DFT results

## triclinic PuH2I3 in No. 2
HSE06 results
calculated E_gap: 2.58 eV